Q: What does r2SCAN give for monoclinic Cr3MoB4 (Cm, no. 8)?
A: The average nearest-neighbor distance around Cr (CN = 7) is 2.220 Å and the average nearest-neighbor distance around Mo (CN = 7) is 2.256 Å.